First-principles data

DD-r²SCAN run on monoclinic hafnium(IV) oxide, tellurium substitutional on oxygen, on the O site with 3 Hf neighbours at a mean 2.08 Å, net spin 0 μB at charge 0 and 1 μB at charge -1 (remark: the host also self-traps holes; such values missed their lab check) finished: photoluminescence linewidth at 0 K for recombination of a valence-band hole with the defect in charge state -1 = 0.51 eV